Simulation summary

| crystal | space group | case | method | remark | result |
|---|---|---|---|---|---|
| CsCl-type NiAl Σ5(210)[001] STGB decorated with F interstitials | - | 5.45 solute atoms per nm² | DFT (r2SCAN) | the solute changed the boundary's structure | minimum F-Al distance 1.92 Å; q<sub>Bader</sub>(F solute) -1.05 e; grain boundary expansion relative to the clean boundary, measured along the boundary normal 0.59 Å |
| aluminum | Fm-3m, no. 225 | defect pair of manganese and off-center fluorine, each replacing one aluminum atom,, 108-site supercell, 4.40 Å apart, on lattice sites 4.88 Å apart, sharing 1 host neighbour, F beside 3 Al | DFT (r2SCAN) | - | minimum F-Al distance 1.94 Å; off-centre shift of fluorine relative to its lattice site 1.55 Å |
| cobalt aluminide | Pm-3m, no. 221 | diffusion of interstitial fluorine, at the highest saddle for diffusion in three dimensions, F next to 2 Al and 3 Co | DFT (r2SCAN) | run without spin, though r2SCAN would give the crystal moments | minimum F-Al distance 1.74 Å; minimum F-Co distance 2.02 Å; distance from F to the nearest ideal Al lattice site 1.43 Å; site-to-site distance d for the F jump 1.30 Å |
| Mo3Al | Pm-3n | F trapped at a vacancy of Mo, F next to 1 Al and 2 Mo | DFT (r2SCAN) | - | minimum F-Al distance 1.87 Å; minimum F-Mo distance 2.18 Å; off-center displacement of F from the vacancy at the nearest ideal Mo site 1.13 Å |
| F-decorated 52.2° Σ75 (3 -4 0)/(2 -11 10) asymmetric GB of CsCl-structured RuAl | - | lowest arrangement found, 3.0 solute atoms per nm² | DFT (r2SCAN) | the solute changed the boundary's structure; without spin, though a magnetic state lies lower | minimum F-Al distance 1.75 Å; average Bader charge of the F solute atoms -0.99 e; average volume of the Voronoi polyhedra around the F solute atoms 15.1 Å^3 |
| RhAl | Pm-3m | F trapped at a vacancy of Rh, F next to 2 Al | DFT (r2SCAN) | - | minimum F-Al distance 1.96 Å; off-center displacement of F from the vacancy at the nearest ideal Rh site 0.69 Å |
| Ru<sub>2</sub>Al<sub>3</sub> | I4/mmm, no. 139 | F at a vacancy trap on the Al sublattice, the lowest of the inequivalent Al sites, F next to 4 Al and 1 Ru | DFT (r2SCAN) | - | minimum F-Al distance 2.02 Å; minimum F-Ru distance 2.24 Å; off-center displacement of F from the vacancy at the nearest ideal Al site 0.93 Å |
| ScAl | Pm-3m, no. 221 | diffusion of interstitial fluorine, at the highest saddle for diffusion in three dimensions, F next to 1 Al and 2 Sc | DFT (r2SCAN) | - | minimum F-Al distance 1.81 Å; minimum F-Sc distance 2.07 Å; distance from F to the nearest ideal Al lattice site 1.44 Å; site-to-site distance d for the F jump 2.38 Å |